## HfZr2SiO8 (Pmmm)
r2SCAN results
computed bandgap: 2.2 eV

## As4 In3 Tl1 (P3m1)
GFN1-xTB (tight binding) results
Hill-averaged shear modulus G_H: 15.93 GPa
Hill Young's modulus E_H: 43.13 GPa
C11: 71.89 GPa
C12: 39.48 GPa
C13: 32.82 GPa
C33: 88.10 GPa

## tetragonal BiOBr (P4/nmm), under biaxial strain of +0.8% in the (001) plane
r2SCAN results
computed minimum direct band gap: 2.638 eV
lab value: unstrained BiOBr (P4/nmm): smallest direct gap = 3.0 eV (293 K, optical absorption)

## Ni3 Pt1 Ru4 (P4/mmm)
PBEsol results
enthalpy of formation: 0.1 eV per atom

## S1 Se1 Zr1, 2D form
HSEsol results
computed minimum direct band gap: 1.989 eV

## Hf8 N5 (P-4m2), uniaxial strain ε = +1.2% along [001]
PET-OMat-S (machine-learned potential) results
volume: 14 Å³ per atom

## Al1 As3 Ga2 (P3m1), under biaxial strain of -2.25% in the (0001) plane
rSCAN results
hole effective mass (harmonic mean over directions): 0.182 m_e

## ordered In0.5Ga0.5Sb (Cm)
PBE results
mean distance d_avg of the 4 nearest atoms from the Sb site: 2.785 Å

## anti-CdCl2-type Cs2O, under biaxial strain of +2.4% in the (0001) plane
r2SCAN results
remark: doubtful: two programs disagree under PBEsol
lattice parameter c: 19.64 Å
ε_zz (z normal to the (0001) plane): -3.171 %
lab value: unstrained Cs2O (anti-CdCl2 type, R-3m): a = 4.25, c = 18.967 Å

## Si (Pm-3m)
r2SCAN results
N(E) within ~0.2 eV of E_F: 0.397 states/eV per atom

## Pt2 Si1 (P-62m), (0001) in-plane biaxial strain of +2.4%, no out-of-plane cell relaxation
MACE-MPA-0 (machine-learned potential) results
E_strain: 18.71 meV/atom
average of the two in-plane principal stresses (tension taken as positive): 9.124 GPa

## Ba2ZrTiO6 (Pmm2), -0.8% uniaxial strain along [100]
PBEsol results
lattice constant a: 4.070 Å
b-axis lattice constant: 8.125 Å
lattice parameter c: 4.170 Å
density ρ: 6.138 g/cm3
⟨d_NN⟩: 2.136 Å
minimum first-shell coordination distance d_min of O: 1.824 Å